Calculated properties

Q: What does DFT (r2SCAN) give for the Σ13 (0001) twist grain boundary in hcp Ru?
A: The minimum Ru-Ru distance is 2.44 Å.

Task: estimate the DFT (r2SCAN) result for the Ru-decorated Σ9 [11̄0] (221) symmetrical tilt GB in CsCl-type RuAl (Ru on Al sites) (GB solute coverage = 3.75 atoms nm⁻²).
Answer: minimum Ru-Ru distance 2.41 Å, nearest-neighbor Ru-Al distance (shortest) 2.74 Å, net atomic charge of the Ru solute from Bader analysis -0.68 e and segregation-induced normal expansion of the grain boundary, relative to the undecorated boundary 0.11 Å